First-principles data

MACE-MPA-0 (machine-learned potential) gives AlTiSe (P4/nmm, tetragonal) a B_0 of 88 GPa.
DFT (PBEsol) gives Mg4ZnS5 (I-4m2) a B_0 of 62 GPa.